Within PW91, Zr2InN3 (Immm) is found to have a D(E) averaged from about 0.4 eV below to about 0.4 eV above EF of 0.334 states/eV per atom.
Within PW91, Ti4AlSi4Ge3 (C2) is found to have a D(E) averaged from about 0.4 eV below to about 0.4 eV above EF of 0.456 states/eV per atom and an energy of mixing ΔE_mix (reference states: TiSiGe and TiAlSi, both in space group Fdd2) of -11.27 meV per atom.
Neutral Cu on the S site in lautite (CuAsS) (simulation box of 24 atoms) was studied in optB88-vdW, where its D(E) averaged from about 0.4 eV below to about 0.4 eV above EF equals 0.159 states/eV per atom.
Ga substituting for Ni in CoNiCu4 (R-3m) (site fraction 1/4) was studied in GGA-PBEsol, where its D(E) averaged from about 0.4 eV below to about 0.4 eV above EF equals 1.002 states/eV per atom, its DOS spin polarization near EF equals -47.81 %, its total magnetization of the cell equals 6.116 μ_B and its largest local spin magnetic moment μ_spin equals 1.498 μ_B.
Within GGA-PBEsol, ordered Sn0.375Ge0.375Si0.25 (Fmm2) is found to have a D(E) averaged from about 0.4 eV below to about 0.4 eV above EF of 0.049 states/eV per atom, a highest Gamma-point phonon wavenumber of the calculated cell of 353.0 cm⁻¹ and an energy of mixing ΔE_mix (reference states: Ge3Si and Sn3Si, both in space group P-4m2) of 23.85 meV per atom.
Neutral S on the Nb site in NbMoS2Se2 (P3m1) (biaxial ε∥ = -0.8% on (0001), 24 atoms/cell) was studied in GGA-PBE, where its D(E) averaged from about 0.4 eV below to about 0.4 eV above EF equals 0.170 states/eV per atom.
Hf2ZrCN (R3m) was studied in LAK (remark: doubtful: the average over energy may be far from the value at the Fermi level itself, and can even change the other way), where its D(E) averaged from about 0.4 eV below to about 0.4 eV above EF equals 0.445 states/eV per atom.
Within GGA-PBEsol, AgW3 (Fm-3m) is found to have a D(E) averaged from about 0.4 eV below to about 0.4 eV above EF of 0.992 states/eV per atom and a highest Gamma-point phonon wavenumber of the calculated cell of 167.5 cm⁻¹.
A 2D sheet of GeIn2Te4 was studied in GGA-PBEsol, where its D(E) averaged from about 0.4 eV below to about 0.4 eV above EF equals 0.301 states/eV per atom.
ordered In0.5Ga0.5Te (R-3m) was studied in revTPSS, where its D(E) averaged from about 0.4 eV below to about 0.4 eV above EF equals 0.406 states/eV per atom.
Within GGA-PBE, N substituting for C in Si2GeC (P63mc) (site fraction 1/8) is found to have a D(E) averaged from about 0.4 eV below to about 0.4 eV above EF of 0.209 states/eV per atom.
Within GGA-PBE, Hf4CN3 (Pm-3m) is found to have a D(E) averaged from about 0.4 eV below to about 0.4 eV above EF of 0.283 states/eV per atom.
ordered Hf0.5Zr0.5 (P-6m2) was studied in DFT-LDA, where its D(E) averaged from about 0.4 eV below to about 0.4 eV above EF equals 0.997 states/eV per atom.
Al substituting for Ni in CoNiGeSi3 (R3m) (site fraction 1/4) was studied in r2SCAN meta-GGA, where its D(E) averaged from about 0.4 eV below to about 0.4 eV above EF equals 0.295 states/eV per atom.
TiTaC2 (R-3m) was studied in AM05, where its D(E) averaged from about 0.4 eV below to about 0.4 eV above EF equals 0.291 states/eV per atom.
ordered CaCd3Si0.5Ge0.5 (P4mm) was studied in GGA-PBE, where its D(E) averaged from about 0.4 eV below to about 0.4 eV above EF equals 0.389 states/eV per atom.
NiAs-type VP (P63/mmc) was studied in WC, where its D(E) averaged from about 0.4 eV below to about 0.4 eV above EF equals 0.622 states/eV per atom.
Cu substituting for Ni (next to 2 Fe and 10 Ni) in Ni3Fe (Cmmm) (doped with 4.17% copper) was studied in GGA-PBEsol, where its D(E) averaged from about 0.4 eV below to about 0.4 eV above EF equals 1.057 states/eV per atom, its DOS spin polarization near EF equals -60.05 %, its total magnetization of the cell equals 35.83 μ_B and its largest local spin magnetic moment μ_spin equals 2.663 μ_B.
Within r2SCAN+SOC, SrCa5 (C2/m) is found to have a D(E) averaged from about 0.4 eV below to about 0.4 eV above EF of 1.088 states/eV per atom.
Within r2SCAN+rVV10, AgF (Pm-3m) (remark: doubtful) is found to have a D(E) averaged from about 0.4 eV below to about 0.4 eV above EF of 0.070 states/eV per atom.
Within GGA-PBE, a neutral H interstitial in Re2C (P63/mmc) (24-atom cell) is found to have a D(E) averaged from about 0.4 eV below to about 0.4 eV above EF of 0.251 states/eV per atom.
A neutral C interstitial defect in TiNiAl4 (Amm2) (simulation box of 36 atoms) was studied in DFT-LDA, where its D(E) averaged from about 0.4 eV below to about 0.4 eV above EF equals 0.467 states/eV per atom.
Within rev-vdW-DF2, Ta5NbC3 (P1) is found to have a D(E) averaged from about 0.4 eV below to about 0.4 eV above EF of 0.310 states/eV per atom.
TaTi3Zn2Si2 (Fmm2) was studied in GGA-PBEsol, where its D(E) averaged from about 0.4 eV below to about 0.4 eV above EF equals 0.658 states/eV per atom and its energy of mixing ΔE_mix (reference states: Ti2ZnSi and Ta2ZnSi, both in space group Pmmm) equals -10.84 meV per atom.
rock-salt ZrC was studied in GGA-PBE, where its D(E) averaged from about 0.4 eV below to about 0.4 eV above EF equals 0.163 states/eV per atom.
Within GGA-PBEsol, a neutral Ge interstitial in Ge7C (P-3m1) (48-atom cell) is found to have a D(E) averaged from about 0.4 eV below to about 0.4 eV above EF of 0.149 states/eV per atom.
Within r2SCAN+rVV10, P substituting for C in rock-salt HfC (Fm-3m) (site fraction 1/16) is found to have a D(E) averaged from about 0.4 eV below to about 0.4 eV above EF of 0.131 states/eV per atom.
Ta substituting for Hf in hcp Hf (P63/mmc) (1 in 36) was studied in GGA-PBE, where its D(E) averaged from about 0.4 eV below to about 0.4 eV above EF equals 0.861 states/eV per atom.
Within r2SCAN meta-GGA, a neutral Ti vacancy in HfTiN2 (Pmmn) (32-atom cell) is found to have a D(E) averaged from about 0.4 eV below to about 0.4 eV above EF of 0.343 states/eV per atom.
Within GGA-PBE, C substituting for N in ZrMoN2 (P-6m2) (site fraction 1/18) is found to have a D(E) averaged from about 0.4 eV below to about 0.4 eV above EF of 0.535 states/eV per atom.
Within DFT-LDA, Sn substituting for Ga in GaAlNP (Pmm2) (site fraction 1/8) is found to have a D(E) averaged from about 0.4 eV below to about 0.4 eV above EF of 0.070 states/eV per atom.
Ta substituting for Lu in AuCu3-type LuGa3 (doped with 25% tantalum) was studied in rSCAN (remark: doubtful: the k-mesh, or the interpolation on it, may be too coarse), where its D(E) averaged from about 0.4 eV below to about 0.4 eV above EF equals 0.313 states/eV per atom.